First-principles data

Compound & Symmetry & Theory & Result \\
\hline
YNiIn4 & Cmcm & r2SCAN & number of electrons in occupied 5p states per In atom 2.1; centroid of the occupied In 5p PDOS (EF = 0) -3.49 eV \\
WRh3Ga2 & P4/mmm & r2SCAN & number of electrons in occupied 4p states per Ga atom 2.1; centroid of the occupied Ga 4p PDOS (EF = 0) -4.82 eV \\
Rb2FeGeF6 & Immm & r²SCAN+U & number of electrons in occupied 4p states per Ge atom 0.8; Ge 4p-band center vs. VBM (occupied states) -6.18 eV; number of electrons in occupied 2p states per F atom 5.7; F 2p-band center vs. VBM (occupied states) -4.92 eV \\
TiPdIn2 & P4/mmm & r2SCAN & number of electrons in occupied 5p states per In atom 2.2; centroid of the occupied In 5p PDOS (EF = 0) -3.43 eV \\
Y2CoAgC & P4/mmm & r2SCAN & number of electrons in occupied 4d states per Y atom 2.1; centroid of the occupied Y 4d PDOS (EF = 0) -2.38 eV; number of electrons in occupied 3d states per Co atom 7.7; centroid of the occupied Co 3d PDOS (EF = 0) -2.34 eV; number of electrons in occupied 4d states per Ag atom 9.7; centroid of the occupied Ag 4d PDOS (EF = 0) -5.34 eV \\
Ba2AuZn2 & C2/m & r2SCAN & number of electrons in occupied 5p states per Ba atom 6.0; centroid of the occupied Ba 5p PDOS (EF = 0) -14.20 eV; number of electrons in occupied 5d states per Au atom 9.8; centroid of the occupied Au 5d PDOS (EF = 0) -4.76 eV; number of electrons in occupied 3d states per Zn atom 10; centroid of the occupied Zn 3d PDOS (EF = 0) -7.48 eV \\
ErBiCl6 & C2 & r²SCAN+rVV10 & number of electrons in occupied 5d states per Er atom 1.7; number of electrons in occupied 6s states per Bi atom 2.0; Bi 6s-band center vs. VBM (occupied states) -8.60 eV; number of electrons in occupied 6p states per Bi atom 1.8; number of electrons in occupied 3p states per Cl atom 5.4; Cl 3p-band center vs. VBM (occupied states) -1.62 eV \\
Ba3CuSn3 & C2/m & r2SCAN & number of electrons in occupied 5p states per Ba atom 6.0; centroid of the occupied Ba 5p PDOS (EF = 0) -13.86 eV; number of electrons in occupied 3d states per Cu atom 9.8; centroid of the occupied Cu 3d PDOS (EF = 0) -2.49 eV; number of electrons in occupied 5s states per Sn atom 1.6; centroid of the occupied Sn 5s PDOS (EF = 0) -6.89 eV \\